compound; space group; case; theory; result
Y5SiSe5; #2; -; HSE; density of states within about 0.4 eV of the Fermi level 0.190 states/eV per atom
Fe6Co3Pt2Ni; #99; Ir atom occupying a Co lattice site (IrCo) (14-fold site), 8.33% Ir doping; GGA-PBEsol; "density of states within about 0.4 eV of the Fermi level 0.931 states/eV per atom; spin polarisation near the Fermi level -52.26 %; net spin moment of the cell 90.64 μB; largest spin moment on one atom 2.955 μB"